DFT results

| Formula | Space group | Theory | Result |
|---|---|---|---|
| Suzuki-type Li<sub>6</sub>VCl<sub>8</sub> | - | r²SCAN+U | electron density-of-states effective mass 2.7 m₀; electron effective density of states (Nc) at 300 K 1.1e+20 cm⁻³; energy of the next same-spin conduction band above the lowest conduction band 0.11 eV; hole effective mass 17 m₀; valence-band density-of-states effective mass 11 m₀; N<sub>v</sub> at 300 K 9.2e+20 cm⁻³ |
| NaAgF4 | I4/mcm | r2SCAN | electron density-of-states effective mass 9.4 m₀; electron effective density of states (Nc) at 300 K 7.3e+20 cm⁻³; energy of the next conduction band above the lowest one 0.00 eV; hole effective mass 3.4 m₀; valence-band density-of-states effective mass 4.2 m₀; N<sub>v</sub> at 300 K 2.1e+20 cm⁻³ |
| LiScC | F-43m | r2SCAN | electron density-of-states effective mass 1.8 m₀; electron effective density of states (Nc) at 300 K 6.1e+19 cm⁻³; energy of the next conduction band above the lowest one 3.24 eV; hole effective mass 1.4 m₀; valence-band density-of-states effective mass 5.4 m₀; N<sub>v</sub> at 300 K 3.2e+20 cm⁻³ |
| MnBC<sub>5</sub>O<sub>5</sub>Cl<sub>2</sub> | Fdd2 | r²SCAN+U+rVV10 | electron density-of-states effective mass 2.8 m₀; electron effective density of states (Nc) at 300 K 1.2e+20 cm⁻³; energy of the next conduction band above the lowest one 0.00 eV; valence-band density-of-states effective mass 24 m₀; N<sub>v</sub> at 300 K 2.9e+21 cm⁻³; valence-band separation E<sub>v1</sub> − E<sub>v2</sub> 0.00 eV |